Simulation summary

## monoclinic SnMg2Li [Cm]
DFT (LDA) results
volume: 20.6 Å³ per atom

## baddeleyite-type HfO2, -1.5% biaxial strain in the (100) plane
DFT-PBE results
out-of-plane strain normal to (100): 1.106 %

## rhombohedral MnCdS2 [R3m]
DFT-r2SCAN results
remark: not the ground state
theoretical band gap: 1.02 eV
experimental value: Mn0.5Cd0.5S (alloy): optical gap 2.24 eV (powder, direct-gap plot, (αhν)^2, diffuse reflectance Tauc plot)

## LaVO3 [Pnma], spins alternating (110) planes
DFT-PBE results
density ρ: 6.517 g/cm^3
average nearest-neighbor distance: 2.082 Å